Computed values

At the r2SCAN level, YAg3In2 in P-3m1, No. 164 shows a mean ε2 of the transitions between bands from 800 to 2500 nm of 38.7, a mean absorption of a small sphere in water from 700 to 1350 nm of 5.0 μm² per μm³ and a mean absorption of a small sphere in water from 400 to 700 nm of 20.5 μm² per μm³.
At the r2SCAN level, Na2PtIn in P63/mmc, No. 194 shows a mean ε2 of the transitions between bands from 800 to 2500 nm of 10.5, a mean absorption of a small sphere in water from 700 to 1350 nm of 12.2 μm² per μm³ and a mean absorption of a small sphere in water from 400 to 700 nm of 28.3 μm² per μm³.
At the r2SCAN level, ZnAl in I41md shows a mean ε2 of the transitions between bands from 800 to 2500 nm of 52.8, a mean absorption of a small sphere in water from 700 to 1350 nm of 2.3 μm² per μm³ and a mean absorption of a small sphere in water from 400 to 700 nm of 5.0 μm² per μm³.
According to r2SCAN, Hf27N26 in Fm-3m has a mean ε2 of the transitions between bands from 800 to 2500 nm of 58.2, a mean absorption of a small sphere in water from 700 to 1350 nm of 2.2 μm² per μm³ and a mean absorption of a small sphere in water from 400 to 700 nm of 43.8 μm² per μm³.
According to r2SCAN, Ca3Ni2Ga3 in Cmcm, No. 63 has a mean ε2 of the transitions between bands from 800 to 2500 nm of 41.6, a mean absorption of a small sphere in water from 700 to 1350 nm of 5.7 μm² per μm³ and a mean absorption of a small sphere in water from 400 to 700 nm of 25.2 μm² per μm³.
At the r2SCAN level, NbMo2Al in P4122, No. 91 shows a mean ε2 of the transitions between bands from 800 to 2500 nm of 59.9, a mean absorption of a small sphere in water from 700 to 1350 nm of 3.6 μm² per μm³ and a mean absorption of a small sphere in water from 400 to 700 nm of 9.4 μm² per μm³.
According to r2SCAN, In6Ga in Pbcm has a mean ε2 of the transitions between bands from 800 to 2500 nm of 104.0, a mean absorption of a small sphere in water from 700 to 1350 nm of 1.0 μm² per μm³ and a mean absorption of a small sphere in water from 400 to 700 nm of 4.6 μm² per μm³.
At the r2SCAN level, TaMoRe2 in Fm-3m shows a mean ε2 of the transitions between bands from 800 to 2500 nm of 61.0, a mean absorption of a small sphere in water from 700 to 1350 nm of 2.6 μm² per μm³ and a mean absorption of a small sphere in water from 400 to 700 nm of 10.4 μm² per μm³.
According to r2SCAN, ZnAl2 in Cmcm, No. 63 has a mean ε2 of the transitions between bands from 800 to 2500 nm of 123.9, a mean absorption of a small sphere in water from 700 to 1350 nm of 0.6 μm² per μm³ and a mean absorption of a small sphere in water from 400 to 700 nm of 2.1 μm² per μm³.
At the r²SCAN+D4 level, hexagonal Sb2Te in P-3m1, No. 164 shows a mean ε2 of the transitions between bands from 800 to 2500 nm of 132.5.
At the r2SCAN level, Sc4AlO3 in P63/mmc, No. 194 shows a mean ε2 of the transitions between bands from 800 to 2500 nm of 48.6, a mean absorption of a small sphere in water from 700 to 1350 nm of 3.8 μm² per μm³ and a mean absorption of a small sphere in water from 400 to 700 nm of 37.9 μm² per μm³.
At the r2SCAN level, Th6IrS4 in Cmcm, No. 63 shows a mean ε2 of the transitions between bands from 800 to 2500 nm of 46.9, a mean absorption of a small sphere in water from 700 to 1350 nm of 4.2 μm² per μm³ and a mean absorption of a small sphere in water from 400 to 700 nm of 29.4 μm² per μm³.
According to r2SCAN, NbV4B6 in Cmmm, No. 65 has a mean ε2 of the transitions between bands from 800 to 2500 nm of 40.1, a mean absorption of a small sphere in water from 700 to 1350 nm of 4.8 μm² per μm³ and a mean absorption of a small sphere in water from 400 to 700 nm of 13.2 μm² per μm³.
According to r2SCAN, InSn in I41md has a mean ε2 of the transitions between bands from 800 to 2500 nm of 97.0, a mean absorption of a small sphere in water from 700 to 1350 nm of 1.3 μm² per μm³ and a mean absorption of a small sphere in water from 400 to 700 nm of 4.3 μm² per μm³.
According to r2SCAN, Y2Pt3Al5 in Cmc21, No. 36 has a mean ε2 of the transitions between bands from 800 to 2500 nm of 41.0, a mean absorption of a small sphere in water from 700 to 1350 nm of 5.6 μm² per μm³ and a mean absorption of a small sphere in water from 400 to 700 nm of 19.5 μm² per μm³.
At the r2SCAN level, Y2Ge3 in Fmmm, No. 69 shows a mean ε2 of the transitions between bands from 800 to 2500 nm of 21.4, a mean absorption of a small sphere in water from 700 to 1350 nm of 4.8 μm² per μm³ and a mean absorption of a small sphere in water from 400 to 700 nm of 11.8 μm² per μm³.
At the r²SCAN+rVV10 level, InSnS2 in P4/mmm, No. 123 shows a mean ε2 of the transitions between bands from 800 to 2500 nm of 15.4, a mean absorption of a small sphere in water from 700 to 1350 nm of 6.7 μm² per μm³ and a mean absorption of a small sphere in water from 400 to 700 nm of 13.2 μm² per μm³.
At the r2SCAN level, Ho3MgBi5 in P63/mcm shows a mean ε2 of the transitions between bands from 800 to 2500 nm of 31.6, a mean absorption of a small sphere in water from 700 to 1350 nm of 5.0 μm² per μm³ and a mean absorption of a small sphere in water from 400 to 700 nm of 12.2 μm² per μm³.
At the r2SCAN level, Sr7LaPt2 in Cmmm, No. 65 shows a mean ε2 of the transitions between bands from 800 to 2500 nm of 28.6, a mean absorption of a small sphere in water from 700 to 1350 nm of 7.0 μm² per μm³ and a mean absorption of a small sphere in water from 400 to 700 nm of 56.0 μm² per μm³.
At the r2SCAN level, Rh2Ir in P63/mmc, No. 194 shows a mean ε2 of the transitions between bands from 800 to 2500 nm of 93.6, a mean absorption of a small sphere in water from 700 to 1350 nm of 1.4 μm² per μm³ and a mean absorption of a small sphere in water from 400 to 700 nm of 6.7 μm² per μm³.
According to r2SCAN, ScTa3C4 in Pm-3m, No. 221 has a mean ε2 of the transitions between bands from 800 to 2500 nm of 10.3, a mean absorption of a small sphere in water from 700 to 1350 nm of 10.8 μm² per μm³ and a mean absorption of a small sphere in water from 400 to 700 nm of 16.6 μm² per μm³.
According to r2SCAN, Ba10Ge7O3 in P-6m2, No. 187 has a mean ε2 of the transitions between bands from 800 to 2500 nm of 10.0, a mean absorption of a small sphere in water from 700 to 1350 nm of 6.6 μm² per μm³ and a mean absorption of a small sphere in water from 400 to 700 nm of 13.6 μm² per μm³.
According to r2SCAN, Nd3GeS2 in Immm has a mean ε2 of the transitions between bands from 800 to 2500 nm of 6.3, a mean absorption of a small sphere in water from 700 to 1350 nm of 12.9 μm² per μm³ and a mean absorption of a small sphere in water from 400 to 700 nm of 16.3 μm² per μm³.
According to r2SCAN, B-phase vanadium dioxide has a mean ε2 of the transitions between bands from 800 to 2500 nm of 8.6, a mean absorption of a small sphere in water from 700 to 1350 nm of 11.6 μm² per μm³ and a mean absorption of a small sphere in water from 400 to 700 nm of 9.7 μm² per μm³.
According to r2SCAN, Cu14Zn9Si3 in R3m, No. 160 has a mean ε2 of the transitions between bands from 800 to 2500 nm of 58.6, a mean absorption of a small sphere in water from 700 to 1350 nm of 3.0 μm² per μm³ and a mean absorption of a small sphere in water from 400 to 700 nm of 11.4 μm² per μm³.
According to r2SCAN, LaCuO3 in R-3c, No. 167 has a mean ε2 of the transitions between bands from 800 to 2500 nm of 10.8, a mean absorption of a small sphere in water from 700 to 1350 nm of 13.4 μm² per μm³ and a mean absorption of a small sphere in water from 400 to 700 nm of 45.6 μm² per μm³.
At the r2SCAN level, fluorite-type cobalt disilicide shows a mean ε2 of the transitions between bands from 800 to 2500 nm of 13.9, a mean absorption of a small sphere in water from 700 to 1350 nm of 12.0 μm² per μm³ and a mean absorption of a small sphere in water from 400 to 700 nm of 15.9 μm² per μm³.
According to r2SCAN, Mg2PdAg in Fm-3m has a mean ε2 of the transitions between bands from 800 to 2500 nm of 12.7, a mean absorption of a small sphere in water from 700 to 1350 nm of 0.8 μm² per μm³ and a mean absorption of a small sphere in water from 400 to 700 nm of 28.4 μm² per μm³.
According to r2SCAN, LaPt in Cmcm has a mean ε2 of the transitions between bands from 800 to 2500 nm of 14.4, a mean absorption of a small sphere in water from 700 to 1350 nm of 10.5 μm² per μm³ and a mean absorption of a small sphere in water from 400 to 700 nm of 13.6 μm² per μm³.
At the r2SCAN level, Hg3In2 in I-43d, No. 220 shows a mean ε2 of the transitions between bands from 800 to 2500 nm of 70.2, a mean absorption of a small sphere in water from 700 to 1350 nm of 2.4 μm² per μm³ and a mean absorption of a small sphere in water from 400 to 700 nm of 11.1 μm² per μm³.
At the r2SCAN level, Dy4MgRu in F-43m, No. 216 shows a mean ε2 of the transitions between bands from 800 to 2500 nm of 40.5, a mean absorption of a small sphere in water from 700 to 1350 nm of 5.4 μm² per μm³ and a mean absorption of a small sphere in water from 400 to 700 nm of 14.5 μm² per μm³.
According to r2SCAN, TiMoRe2 in R3m, No. 160 has a mean ε2 of the transitions between bands from 800 to 2500 nm of 75.6, a mean absorption of a small sphere in water from 700 to 1350 nm of 3.0 μm² per μm³ and a mean absorption of a small sphere in water from 400 to 700 nm of 9.4 μm² per μm³.